First-principles data

compound  space group  system  theory  remark  E_surf [J/m2]  lab value
wurtzite GaP  P63mc  (10-10) surface, 10.1 Å film  PBE+D3(BJ)  doubtful: it includes the strain energy of another functional's geometry  0.89  GaP (zinc-blende, F-43m): surface energy = 1.9 J/m² ((110) face)
ordered Ga0.2Al0.8As  Imm2, #44  (100) surface, 4.1 Å film  RPBE  doubtful: it includes the strain energy of another functional's geometry  0.49  -
Pt5NiGe3Si  Amm2, #38  (010) surface, 3.5 Å film  MACE-MPA-0 (machine-learned potential)  -  0.80  -
PdSb2  C2/c  (001) surface, 15.0 Å film  MACE-MPA-0 (machine-learned potential)  -  0.57  -
wurtzite InP  P63mc  (10-10) surface, 3.6 Å film  r2SCAN  -  0.51  InP (F-43m): surface energy = 0.86 J/m² (single crystal, (110) face, indentation bend fracture)
BaSrCl4  P4/mmm  (101) surface, 4.1 Å film  PET-OMat-S (machine-learned potential)  -  0.18  -
GeSe2  Fdd2  (100) surface, 12.8 Å film  PBE  -  0.25  -
CuS  Cmcm  (001) surface, 13.2 Å film  PBE  doubtful: it includes the strain energy of another functional's geometry  0.80  -
Nb3Ga2  P4/mbm, #127  (100) surface, 3.5 Å film  PBE  -  2.31  -
rock-salt MnO  Fm-3m  (110) surface, 7.9 Å film  PBE  not the ground state  1.08  -
Pt3Ge2  Cmcm, #63  (100) surface, 7.1 Å film  PBE  -  1.00  -
brookite TiO2  -  (010) surface, 13.8 Å film  PBEsol  -  1.02  TiO2 (brookite, Pbca): mean surface energy = 1 J/m² (calorimetry)
Mg2Ag  I4/mmm, #139  (001) surface, 20.2 Å film  r2SCAN+D3(BJ)  doubtful: it includes the strain energy of another functional's geometry  1.01  -
NbN  I41md, #109  (110) surface, 17.5 Å film  r2SCAN+D3(BJ)-ATM  -  3.23  -
beta-Si3N4  -  (0001) surface, 4.4 Å film  PBEsol  doubtful: it includes the strain energy of another functional's geometry  3.03  Si3N4 (phase not stated): mean surface energy = 1.8 J/m² (powder, clean, not oxidised)
CoPt2Ni  Pmmm, #47  (110) surface, 8.6 Å film  PBEsol  -  2.03  -
3R-CuInO2  -  (11-20) surface, 8.4 Å film  r2SCAN  -  1.09  -
ZrCrCN  P3m1  (11-20) surface, 9.1 Å film  PBEsol  -  1.31  -
NaCl-type RbBr  -  (001) surface, 13.6 Å film  PBEsol  -  0.10  -
GeZrO4  Cmmm  (010) surface, 6.7 Å film  PBEsol  -  0.90  -
Mg2SnZnO4  I4mm, #107  (110) surface, 6.5 Å film  PBEsol  -  0.47  -
MgO  Fm-3m  (001) surface, 10.5 Å film  r2SCAN  -  1.10  surface energy = 1.2 J/m² ((001) face, extrapolated to 0 K)
Ga2PAs  P3m1  (11-20) surface, 5.9 Å film  PBE  doubtful: it includes the strain energy of another functional's geometry  0.57  -
BeGeAs2  R3m  (11-20) surface, 5.8 Å film  PET-MAD-S 1.6 (machine-learned potential)  -  0.88  -